DFT-r2SCAN run on TaNi4Rh (space group F-43m) finished: shortest Ni–Ni distance = 2.32 angstrom, distance between the nearest nickel and rhodium atoms = 2.73 angstrom, distance between the nearest tantalum and nickel atoms = 2.74 angstrom
r²SCAN+U run on Li4FeW3O12 (space group P2) finished: distance between the nearest tungsten and oxygen atoms = 1.81 angstrom, distance between the nearest lithium and oxygen atoms = 1.87 angstrom, distance between the nearest iron and oxygen atoms = 2.05 angstrom
DFT-r2SCAN run on Pd9In2Te (space group P4/mmm) finished: distance between the nearest palladium and indium atoms = 2.81 angstrom, shortest Pd–Pd distance = 2.82 angstrom, distance between the nearest palladium and tellurium atoms = 2.83 angstrom
DFT-r2SCAN run on Ca2YZn9 (space group R-3m, #166) finished: shortest Zn–Zn distance = 2.59 angstrom, distance between the nearest yttrium and zinc atoms = 3.11 angstrom, distance between the nearest calcium and zinc atoms = 3.12 angstrom
DFT-r2SCAN run on Hf3Fe8Zn (space group R3m, #160) finished: shortest Fe–Fe distance = 2.45 angstrom, distance between the nearest hafnium and iron atoms = 2.82 angstrom, distance between the nearest iron and zinc atoms = 2.84 angstrom
r²SCAN+U run on MgZn2Ti3O8 (space group C2/m) finished: distance between the nearest zinc and oxygen atoms = 1.97 angstrom, distance between the nearest titanium and oxygen atoms = 1.98 angstrom, distance between the nearest magnesium and oxygen atoms = 2.07 angstrom
DFT-r2SCAN run on Y4RuAg (space group F-43m, #216) finished: distance between the nearest yttrium and ruthenium atoms = 2.75 angstrom, shortest Ag–Ag distance = 3.08 angstrom, distance between the nearest yttrium and silver atoms = 3.25 angstrom
r²SCAN+rVV10 run on C2H8N6NiS2 (space group P2_1/c, #14) finished: distance between the nearest nitrogen and hydrogen atoms = 1.01 angstrom, distance between the nearest carbon and nitrogen atoms = 1.30 angstrom, distance between the nearest carbon and sulfur atoms = 1.76 angstrom, distance between the nearest nickel and nitrogen atoms = 1.90 angstrom
DFT-r2SCAN run on Ca2Pt2P (space group C2/c) finished: distance between the nearest platinum and phosphorus atoms = 2.41 angstrom, distance between the nearest calcium and platinum atoms = 2.93 angstrom
DFT-r2SCAN run on PbCePuO2 (space group I4mm, #107) finished: distance between the nearest cerium and oxygen atoms = 2.31 angstrom, distance between the nearest plutonium and oxygen atoms = 2.32 angstrom, distance between the nearest lead and plutonium atoms = 3.54 angstrom
r²SCAN+rVV10 run on C13H10CdCl2N6 (space group P-1, #2) finished: distance between the nearest nitrogen and hydrogen atoms = 1.02 angstrom, distance between the nearest carbon and hydrogen atoms = 1.08 angstrom, distance between the nearest carbon and nitrogen atoms = 1.31 angstrom, distance between the nearest cadmium and nitrogen atoms = 2.26 angstrom, distance between the nearest hydrogen and chlorine atoms = 2.28 angstrom, distance between the nearest cadmium and chlorine atoms = 2.44 angstrom
DFT-r2SCAN run on LiCm2OsO6 (space group P2_1/c, #14) finished: distance between the nearest osmium and oxygen atoms = 1.97 angstrom, distance between the nearest lithium and oxygen atoms = 2.05 angstrom, dNN(Cm–O) = 2.32 angstrom
DFT-r2SCAN run on Sr2CuGe2Si (space group Fmmm, #69) finished: distance between the nearest copper and silicon atoms = 2.31 angstrom, distance between the nearest copper and germanium atoms = 2.39 angstrom, distance between the nearest strontium and germanium atoms = 3.32 angstrom, distance between the nearest strontium and silicon atoms = 3.34 angstrom
DFT-r2SCAN run on CsIrPbH6 (space group P3m1, #156) finished: distance between the nearest iridium and hydrogen atoms = 1.65 angstrom, distance between the nearest lead and hydrogen atoms = 2.42 angstrom, distance between the nearest cesium and hydrogen atoms = 3.00 angstrom
DFT-r2SCAN run on Pd4SiP (space group Pnma, #62) finished: distance between the nearest palladium and phosphorus atoms = 2.32 angstrom, distance between the nearest palladium and silicon atoms = 2.47 angstrom
r²SCAN+rVV10 run on C22H22CoN4O6 (space group P-1, #2) finished: distance between the nearest hydrogen and oxygen atoms = 0.98 angstrom, distance between the nearest hydrogen and carbon atoms = 1.08 angstrom, distance between the nearest carbon and oxygen atoms = 1.26 angstrom, distance between the nearest nitrogen and carbon atoms = 1.30 angstrom, shortest C–C distance = 1.38 angstrom, distance between the nearest cobalt and oxygen atoms = 2.05 angstrom
DFT-r2SCAN run on CaPt2Ge3 (space group C2/m, #12) finished: distance between the nearest platinum and germanium atoms = 2.46 angstrom, distance between the nearest calcium and germanium atoms = 3.11 angstrom, distance between the nearest calcium and platinum atoms = 3.14 angstrom
DFT-r2SCAN run on Sc4SeS3 (space group P63/mmc) finished: distance between the nearest scandium and sulfur atoms = 2.56 angstrom, distance between the nearest scandium and selenium atoms = 2.77 angstrom
DFT-r2SCAN run on Ti2V3W2 (space group R-3m, #166) finished: distance between the nearest titanium and vanadium atoms = 2.64 angstrom, shortest V–V distance = 2.69 angstrom, shortest W–W distance = 2.69 angstrom
DFT-r2SCAN run on Sr2PN3 (space group Cmcm) finished: distance between the nearest phosphorus and nitrogen atoms = 1.63 angstrom, distance between the nearest strontium and nitrogen atoms = 2.57 angstrom
DFT-r2SCAN run on Ti3Pd3Ge2Si (space group P-62m) finished: distance between the nearest palladium and silicon atoms = 2.47 angstrom, distance between the nearest palladium and germanium atoms = 2.50 angstrom, distance between the nearest titanium and silicon atoms = 2.69 angstrom
DFT-r2SCAN run on Li4GdTcO6 (space group C2) finished: distance between the nearest technetium and oxygen atoms = 1.93 angstrom, distance between the nearest lithium and oxygen atoms = 1.97 angstrom, distance between the nearest gadolinium and oxygen atoms = 2.27 angstrom
r²SCAN+rVV10 run on Cs3GaP2 (space group P2_1/c, #14) finished: distance between the nearest gallium and phosphorus atoms = 2.23 angstrom, distance between the nearest cesium and phosphorus atoms = 3.47 angstrom, distance between the nearest cesium and gallium atoms = 3.52 angstrom
r²SCAN+U run on Fe2V2O7 (space group C2/m) finished: distance between the nearest vanadium and oxygen atoms = 1.71 angstrom, distance between the nearest iron and oxygen atoms = 2.09 angstrom